Calculated properties

crystal	space group	case	functional	remark	adsorption energy per O atom relative to ½ O2 (negative = bound, no ZPE) [eV]
NbP	I4_1md, No. 109	free-standing (112) nanofilm (thickness 1.09 nm), thickness: 10 atomic layers, termination: asymmetric (Nb on top), adsorbate: O (ordered, top side only), coverage: 3.4 atoms/nm²	RPBE on rescaled r2SCAN geometries	not checked against measurements	-3.77
Rh	Fm-3m	free-standing 3.08 nm thick (111) film, 14 atomic layers, with 8 O atoms/nm² adsorbed in an ordered layer on the top face	RPBE on rescaled r2SCAN geometries	not checked against measurements	-1.56